Computed values

Compound  Space group  Case  Functional  Remark  Isotropic ⁶⁷Zn hyperfine coupling a [MHz]  Axial ⁶⁷Zn hyperfine coupling b (A∥ = a + 2b) [MHz]
IGZO (InGaZnO₄)  P2/m, monoclinic  (Sn_Ga + V_Ga) complex, Ga and Zn ordered in rows, charge -1, spin 1/2, about C1 symmetry, nucleus: Zn with 4 O at 1.96 to 1.99 Å, 1.99 Å from the atom with the most spin  PBEsol on HSE06 geometries  this charge is never the stable one; the isotropic part lacks core polarization  -13.5  -2.53
B4 zinc oxide  -  N_O defect, charge +2, spin 1/2, about Cs symmetry, nucleus: Zn with 2 O at 1.91 Å, 1 N at 1.93 Å and 2 Zn at 2.75 Å, 1.93 Å from the atom with the most spin  PBEsol on HSE06 geometries  this charge is never the stable one; the isotropic part lacks core polarization  -18.4  -1.39